{"formula": "Cd7Se6Te", "sg": "R3m", "case": "neutral Cd vacancy (site 7 of 7), 42-atom cell, from the pure elements", "xc": "PBEsol", "formation energy [eV]": 3.24}
{"formula": "Y-Pt-Au compound YPtAu2", "sg": "I-4m2", "case": "neutral platinum antisite on the gold site (site 1 of 2), 36-atom cell, chemical potentials of the pure elements", "xc": "r2SCAN+SOC", "remark": "doubtful: it includes the strain energy of another functional's geometry", "formation energy [eV]": -0.50}
{"formula": "HfGe2Si3N8", "sg": "C2/m", "case": "neutral germanium antisite on the silicon site (4-fold site), 56-atom cell, chemical potentials of the pure elements", "xc": "HSE06", "remark": "doubtful: it includes the strain energy of another functional's geometry", "formation energy [eV]": 1.87}
{"formula": "manganese zinc oxide (Mn2ZnO6)", "sg": "P-31m", "case": "neutral oxygen vacancy defect, 27-atom cell, chemical potentials of the pure elements", "xc": "PBEsol", "formation energy [eV]": 0.88}
{"formula": "ScAsTe", "sg": "P4/nmm", "case": "neutral tellurium vacancy defect, 24-atom cell, chemical potentials of the pure elements", "xc": "optB88-vdW", "remark": "doubtful: it includes the strain energy of another functional's geometry", "formation energy [eV]": 1.65}
{"formula": "Nb3WSi2C6", "sg": "P3m1", "case": "neutral carbon vacancy defect (site 1 of 6), 36-atom cell, chemical potentials of the pure elements", "xc": "HSE06", "remark": "doubtful: it includes the strain energy of another functional's geometry", "formation energy [eV]": 1.92}
{"formula": "YAuBi2", "sg": "C2/m", "case": "neutral Bi vacancy (12-fold site), 32-atom cell, from the pure elements", "xc": "r2SCAN", "formation energy [eV]": 0.31}
{"formula": "magnesium cobalt chromium sulfide (MgCoCrS4)", "sg": "Imma", "case": "neutral cobalt vacancy defect, 28-atom cell, chemical potentials of the pure elements", "xc": "PET-OMat-S (machine-learned potential)", "formation energy [eV]": 2.74}
{"formula": "Sr2Zn2Sb2O", "sg": "P63/mmc", "case": "neutral strontium antisite on the zinc site, 42-atom cell, chemical potentials of the pure elements", "xc": "MACE-MPA-0 (machine-learned potential)", "formation energy [eV]": 0.41}
{"formula": "Bi5SbSe3Te6", "case": "neutral tellurium vacancy defect (site 5 of 6) in a sheet, 30-atom cell, chemical potentials of the pure elements", "xc": "SevenNet-l3i5 (machine-learned potential)", "formation energy [eV]": 1.09}
{"formula": "Zr2N2Te", "sg": "P-3m1", "case": "neutral tellurium vacancy defect, 30-atom cell, chemical potentials of the pure elements", "xc": "SCAN", "remark": "doubtful: it includes the strain energy of another functional's geometry", "formation energy [eV]": 2.17}
{"formula": "InGaAl4Sb6", "sg": "P1", "case": "neutral Sb-on-Al antisite (site 2 of 4), 24-atom cell, from the pure elements", "xc": "r2SCAN", "formation energy [eV]": 1.93}
{"formula": "La2AuAl7", "sg": "P4mm", "case": "neutral La vacancy (next to 16 Al), 40-atom cell, from the pure elements", "xc": "PBEsol", "formation energy [eV]": 3.69}
{"formula": "K4Ta3BiO12", "sg": "Im-3m", "case": "neutral K vacancy, 40-atom cell, from the pure elements", "xc": "PBEsol", "formation energy [eV]": 4.50}
{"formula": "manganese aluminum boride (Mn3Al2B2)", "sg": "Cmmm", "case": "neutral manganese vacancy defect (6-fold site), 35-atom cell, chemical potentials of the pure elements", "xc": "PBEsol", "formation energy [eV]": 1.52}
{"formula": "Mg-Pt-Ag compound MgPt5Ag2", "sg": "C2/m", "case": "neutral boron in an interstitial position, 32-atom cell, chemical potentials of the pure elements", "xc": "HSE06", "remark": "doubtful: it includes the strain energy of another functional's geometry", "formation energy [eV]": -1.03}
{"formula": "Ba2CuO2F", "sg": "R-3m", "case": "neutral oxygen vacancy defect, 42-atom cell, chemical potentials of the pure elements", "xc": "r2SCAN+D3(BJ)-ATM", "formation energy [eV]": 5.17}
{"formula": "Hf-Ti-Ir compound Hf3TiIr12", "sg": "P4/mmm", "case": "neutral iridium vacancy defect (site 1 of 5), 32-atom cell, chemical potentials of the pure elements", "xc": "PBEsol", "remark": "doubtful", "formation energy [eV]": 3.08}
{"formula": "In2AlP2As", "sg": "P3m1", "case": "neutral aluminum antisite on the indium site (site 3 of 4), 48-atom cell, chemical potentials of the pure elements", "xc": "TPSS", "remark": "doubtful: it includes the strain energy of another functional's geometry", "formation energy [eV]": -0.89}
{"formula": "Cu2Ga2SeTe3", "sg": "C2", "case": "neutral gallium antisite on the copper site, 32-atom cell, chemical potentials of the pure elements", "xc": "r2SCAN+D3(BJ)-ATM+SOC", "remark": "doubtful: it includes the strain energy of another functional's geometry", "formation energy [eV]": 1.63}
{"formula": "In2Al5As5Sb2", "sg": "Cm", "case": "neutral antimony vacancy defect (site 2 of 2), 42-atom cell, chemical potentials of the pure elements", "xc": "r2SCAN", "formation energy [eV]": 3.48}
{"formula": "Cu2InAlSSe3", "sg": "P1", "case": "neutral copper antisite on the aluminum site, 40-atom cell, chemical potentials of the pure elements", "xc": "PBEsol", "remark": "doubtful", "formation energy [eV]": 2.03}
{"formula": "MnPd12Sb3", "sg": "P4/mmm", "case": "neutral Sb vacancy (site 2 of 2), 32-atom cell, from the pure elements", "xc": "PBEsol", "formation energy [eV]": 2.97}
{"formula": "Nb-Cr-Pt compound NbCrPt6", "sg": "P4/mmm", "case": "neutral hydrogen in an interstitial position, 32-atom cell, chemical potentials of the pure elements", "xc": "HSE06", "remark": "doubtful: it includes the strain energy of another functional's geometry", "formation energy [eV]": 0.40}
{"formula": "Sr-Ag-Al compound SrAg3Al2", "sg": "Cmcm", "case": "neutral silver vacancy defect (8-fold site), 24-atom cell, chemical potentials of the pure elements", "xc": "PET-MAD-S 1.6 (machine-learned potential)", "formation energy [eV]": 0.92}
{"formula": "Fr2AgInCl6", "sg": "Fm-3m", "case": "neutral In vacancy, 40-atom cell, from the pure elements", "xc": "r2SCAN", "formation energy [eV]": 5.55}
{"formula": "TaW5Mo2", "sg": "Pbam", "case": "neutral W-on-Ta antisite, 32-atom cell, from the pure elements", "xc": "HSE06", "remark": "doubtful: it includes the strain energy of another functional's geometry", "formation energy [eV]": 0.52}
{"formula": "Ni-Ag-Cu compound NiAgCu2", "sg": "P4/mmm", "case": "neutral nickel antisite on the copper site, 32-atom cell, chemical potentials of the pure elements", "xc": "MACE-MPA-0 (machine-learned potential)", "remark": "doubtful: it relaxed to a cell whose proportions differ from the given one's by over 8%", "formation energy [eV]": 0.19}
{"formula": "cadmium mercury telluride (Cd3HgTe4)", "sg": "P3m1", "case": "neutral cadmium vacancy defect (site 3 of 3), 32-atom cell, chemical potentials of the pure elements", "xc": "r2SCAN", "formation energy [eV]": 2.83}
{"formula": "Hf-W-Ga compound Hf2WGa2", "sg": "P4/mbm", "case": "neutral hafnium antisite on the gallium site, 30-atom cell, chemical potentials of the pure elements", "xc": "PBEsol", "formation energy [eV]": 3.33}
{"formula": "Pt-Ni-Al compound Pt2Ni3Al5", "sg": "P4/mmm", "case": "neutral nickel vacancy defect (8-fold site), 40-atom cell, chemical potentials of the pure elements", "xc": "r2SCAN", "formation energy [eV]": 1.02}
{"formula": "RhPt3Sb8", "sg": "R-3", "case": "neutral Pt vacancy, 24-atom cell, from the pure elements", "xc": "PBEsol", "formation energy [eV]": 3.20}